DFT results

When ordered AlAs0.5P0.25Sb0.25 (I-4) is calculated with MS1, the effective mass of electrons is 0.30 m₀.

When MgCN2 (R-3m) (at p = 4 GPa) is calculated with GGA-PBEsol, the effective mass of electrons is 0.95 m₀.

When Cs2LuAgBr6 (Fm-3m) is calculated with GGA-PBEsol, the effective mass of electrons is 0.25 m₀.

We ran HSE on ordered Hg0.5Zn0.5Se0.625S0.375 (P1) and found that its effective mass of electrons is 0.10 m₀.

We ran r²SCAN+D3(BJ) on MgGa2Se4 (R-3m) and found that its effective mass of electrons is 0.14 m₀.

When BeCdSn2As4 (I-42m) is calculated with HSE (remark: doubtful), the effective mass of electrons is 0.06 m₀.

When ordered Mg0.25Hg0.5Zn0.25Te (Pmm2) is calculated with r²SCAN+D3(BJ), the effective mass of electrons is 0.08 m₀.

When Li2RaSiSe4 (I-42m) is calculated with r²SCAN, the effective mass of electrons is 0.42 m₀.

When ordered Cd0.5Hg0.25Zn0.25S (Pmm2) is calculated with optB88-vdW, the effective mass of electrons is 0.08 m₀.

When Zn2AsI (I-42d) is calculated with TASK, the effective mass of electrons is 0.18 m₀.

We ran LAK on K2Na2SeTe (P4mm) and found that its effective mass of electrons is 0.27 m₀.

When Li2Ba2ZrSe5 (C2/m) is calculated with BEEF-vdW, the effective mass of electrons is 0.55 m₀.